[BEEF-vdW] Cu₇Al (Fm3̄m), Pb incorporated on the Al sublattice (Pb_Al), 1 in 4: substitution energy = 1.94 eV
[DFT (PBEsol)] SrCoGa5 (P4/mmm), Hf substituting for Sr, 1 in 4: substitution energy = -1.05 eV
[DFT (r2SCAN)] Co₂AlSi₂ (P3̄m1), Zr incorporated on the Al sublattice (Zr_Al), 1 in 9: substitution energy = 1.07 eV
[hybrid DFT (HSE06)] B20 PtAl, Mo incorporated on the Al sublattice (Mo_Al), 1 in 16 (remark: doubtful: it includes the strain energy of another functional's geometry): substitution energy = 3.62 eV
[DFT (r2SCAN)] InAl₄AsSb₄ (R3m), Sn incorporated on the In sublattice (Sn_In), 1 in 4: substitution energy = 1.06 eV
[TM] Lu₃ScO₆ (R3̄), La incorporated on the Sc sublattice (La_Sc) (site 1 of 2), 1 in 4 (remark: doubtful: it includes the strain energy of another functional's geometry): substitution energy = 2.26 eV
[r2SCAN+D3(BJ)-ATM] La₂C₂N₄O (C2/c), Br incorporated on the O sublattice (Br_O), 1 in 6 (remark: doubtful: it includes the strain energy of another functional's geometry): substitution energy = 5.58 eV
[hybrid DFT (HSE06)] MgIrPtZn (F4̄3m), Ag incorporated on the Pt sublattice (Ag_Pt), 1 in 8: substitution energy = 1.38 eV
[hybrid DFT (HSE06)] ScAl2CNO (R-3m), Ti substituting for Sc (next to 6 C), 1 in 6 (remark: doubtful: it includes the strain energy of another functional's geometry): substitution energy = 0.76 eV
[PET-OMat-S (machine-learned potential)] Hf₁₀In₃Sb₃ (P6̄2m), Zn incorporated on the In sublattice (Zn_In), 1 in 6: substitution energy = -0.08 eV
[rVV10] CrO2F2 (P21/c), Se substituting for O (site 1 of 2), 1 in 16 (remark: doubtful: a label or description may not fit the structure that was computed): substitution energy = 2.44 eV
[DFT (r2SCAN)] beta′-molybdenum trioxide, Zr incorporated on the Mo sublattice (Zr_Mo) (site 2 of 2), 1 in 8: substitution energy = -0.12 eV